First-principles data

amorphous HfO2 surface with an OH density of 6.7 nm⁻², reaction O-H* + HfCl4 → O-HfCl3* + HCl at a full inhibitor layer of pinacolborane (bound by HBpin + H* → BC6H12O2* + H2; 3.3 per nm²), less one molecule per cell,, 1.19 nm² periodic slab, gas held at 10 Pa; transition-state theory on ωB97M-V//r2SCAN+rVV10 (remark: not checked against measurements; one patch of a glass that a learned potential made; the rate leaves out the wait in a deeper state, so may be far too fast; with estimated vibrations); E_a,des of the gaseous product at 250 °C (Arrhenius) 0.27 eV; log10 k_des (k_des in s⁻¹) for the gaseous product at 250 °C 11.6
α-cristobalite SiO2(101) with 4.9 Cl per nm², MoCl5 adsorbed, 1.63 nm² cell, gas at 10 Pa; transition-state theory on HSE06-D3(BJ)//r2SCAN+rVV10 (remark: not checked against measurements); log10 of the equilibrium fractional coverage by the intact molecule at 250 °C, ignoring reactions -8.7
pristine (100) surface of TiN, reaction [C3H5O]* + Ru(tmm)(CO)3 → [C3H5O]Ru(tmm)(CO)2* + CO (Ru(tmm)(CO)3 = tricarbonyl(trimethylenemethane)ruthenium) at a full inhibitor layer of acetone (bound by acetone → C3H5O* + ½ H2; 3.4 per nm²), 1.78 nm² periodic slab, gas held at 10 Pa; transition-state theory on r2SCAN+rVV10 (remark: not checked against measurements; a higher saddle may lie on the way; from a constrained structure, not a true saddle; its electronic state is in doubt; the constraint may raise the top; the true top may be higher; with estimated vibrations); log10(net TOF / s⁻¹) at 150 °C, without competing reactions -28.8; log10(net TOF / s⁻¹) at 250 °C, without competing reactions -23.7; log10(net TOF / s⁻¹) at 350 °C, without competing reactions -20.3